Crystal & Symmetry & Case & Method & Remark & Result & measured \\
\hline
TiNbGa & P63/mmc & (10-10) surface & DFT (r2SCAN) & - & work function 3.98 eV & - \\
Mn$_2$ZnGa(211) surface & P4/mmm & - & DFT (r2SCAN) & - & surface energy 1.51 J/m2 & - \\
Ni$_2$Ga(10$\bar{1}$2) surface & P6$_3$/mmc & NSP calculation & DFT (r2SCAN) & - & surface energy 1.80 J/m2 & - \\
Ba$_2$GaGeP & P2$_1$/m & - & DFT (r2SCAN) & - & energy of formation -0.86 eV/atom & - \\
Fe$_5$Ge & P$\bar{3}$m1 & hydrogen in an interstitial position & DFT (r2SCAN) & - & binding energy of one added H atom -0.38 eV; volume that one added H atom takes up 2.1 Å³; change of the cell's net moment with one H atom added -0.34 μB; net moment lost on adding one H atom 0.34 μB & - \\
MgFeGaO4 & Imma & - & DFT (r2SCAN) & - & energy of formation -2.18 eV/atom & - \\
As2Te2Se & R-3m & Bi on Te's site & the study of a defect (r²SCAN+rVV10, against HSE06's band edges) & - & defect's formation energy in mid-gap, under the growth that favours it 0.78 eV & - \\
ZnIn$_4$P$_4$S & R3m & - & G0W0 with spin-orbit coupling & - & theoretical band gap 1.42 eV & - \\
Rb$_3$Sn$_4$ & Immm & - & DFT (r2SCAN) & - & density 4.04 g/cm³; energy above competing phases 57 meV/atom; cohesive energy 2.46 eV/atom; states at Fermi level 0.41 per eV per atom & - \\
ScSi3 & Cmcm & interstitial Ne & DFT (r2SCAN) & with the framework broken & binding energy of one added Ne atom -2.29 eV & - \\
La$_3$ScO$_6$ & R$\bar{3}$ & - & DFT (r2SCAN) & - & density 5.62 g/cm³; energy above competing phases 43 meV/atom; cohesive energy 6.99 eV/atom & - \\
ZrGeO4 & P-421m & - & DFT (r2SCAN) & - & density 5.69 g/cm³; energy above competing phases 142 meV/atom; cohesive energy 6.12 eV/atom & - \\
Ba$_4$P$_3$ & Pbam & - & r²SCAN+rVV10 & - & density 4.55 g/cm³; energy above competing phases -1 meV/atom; cohesive energy 4.07 eV/atom & - \\
TaSi$_2$ & I4/mmm & - & DFT (r2SCAN) & - & density 9.05 g/cm³; cohesive energy 6.14 eV/atom; states at Fermi level 0.259 per eV per atom & TaSi2 (hexagonal, P6222): density = 9.07 g/cm³ (X-ray density) \\
Sc$_6$Se$_5$S & C2/m & - & DFT (r2SCAN) & - & surface energy of the lowest termination of the easiest face 0.59 J/m² & - \\
wolframite-type ScTaO$_4$ & - & start: r²SCAN & GW (G0W0@r²SCAN) & - & theoretical band gap 6.32 eV & - \\
V$_3$Si$_2$O$_8$ & P2$_1$/c & - & DFT (r2SCAN) & - & volume 10.9 Å³/atom & - \\
SrCu$_6$Si$_2$ & P4/mmm & - & DFT (r2SCAN) & - & volume 14.7 Å³/atom & - \\
TiRh4In3 & I4/mmm & - & DFT (r2SCAN) & - & shear modulus 72 GPa; Young's modulus 191 GPa & - \\
Mg$_2$NbN$_3$ & Cmc2$_1$ & neutral nitrogen vacancy defect & DFT (r2SCAN) & - & change of the net moment by a vacancy 1 μB & - \\
ScRuSi & P-62m & - & DFT (r2SCAN) & - & bulk modulus 170 GPa & - \\
RhSbTe & P213 & - & hybrid DFT (HSE06) & - & theoretical least direct gap 1.00 eV; theoretical band gap with spin-orbit coupling 0.74 eV & - \\
CoCdIn$_2$ & P4$_2$/mnm & - & r²SCAN+rVV10 & - & shear modulus 47 GPa; Young's modulus 117 GPa & - \\
Ag$_2$ZnSiSe$_4$ & Pmn2$_1$ & - & hybrid DFT (HSE06) & - & energy of the cheapest swap of two unlike atoms 0.35 eV & - \\